With the study of a defect (r²SCAN+rVV10, against HSE06's band edges), we obtain for interstitial H in Ca3Al2P4 (C2/c) a ΔHf of the defect at EF = E_VBM + Eg/2 in its most favorable growth limit of 1.21 eV.
With HSE06, we obtain for AlTeI (Pnnm, #58) a formation energy from the elements of -0.7 eV per atom.
With HSE06+D3, we obtain for GaPSe2S2 (C2, #5) a formation energy from the elements of -0.4 eV per atom.
Calculations on Sr11CaLu24O48 (Imm2, #44) with r2SCAN yield a calculated band gap of 3.5 eV.
Calculations on AgHgGaS3 (Cm, #8) with r2SCAN yield a cell volume per atom of 23 Å³/atom.
Calculations on Co16MnGe7O32 (P1, #1) with HSE06 yield a formation energy from the elements of -1.6 eV per atom.
With r2SCAN, we obtain for AlTi3N4 (Pm-3m, #221) a B0 of 287 GPa.
With r2SCAN, we obtain for Y2Ni2Cu15 (R-3m, #166) a density of 8.25 g/cm³, an energy relative to competing phases of 26 meV atom⁻¹, a cohesive energy of 4.11 eV per atom and an electronic density of states at the Fermi level N(EF) of 0.38 per eV per atom.
Calculations on Cu2MgSiTe4 (I-42m, #121) with r2SCAN yield a net magnetization of 0.0 μB/atom.
Calculations on Tl2PbZrSe4 (C2/c, #15) with HSE06 with spin-orbit coupling yield a ΔEg (smallest vertical gap minus band gap, HSE06 with SOC) of 0.80 eV and a SOC-induced band gap narrowing (HSE06) of 0.27 eV.
Calculations on the (211) surface of RaTaO2N (P4/mmm) with r²SCAN+rVV10 (remark: may be polar) yield a surface energy σ of 2.1 J/m².
Calculations on half-Heusler ScNiSb with r2SCAN yield a formation energy from the elements of -1.0 eV per atom.
With r²SCAN+D4, we obtain for Bi2SbTe2 (C2/m) a B0 of 26 GPa.
Calculations on Ra4ZrRu3O12 (R-3m, #166) with r2SCAN yield a density of 8.45 g/cm³, an energy relative to competing phases of -10 meV atom⁻¹ and a cohesive energy of 5.61 eV per atom.
With r²SCAN+rVV10, we obtain for the Ga2BiP(2 1 1) surface (I-42d, #122) a surface energy σ of 0.8 J/m².
Calculations on the Al2CTe(1 1 0) surface (I-42d, #122) with r2SCAN yield a surface energy σ of 1.1 J/m².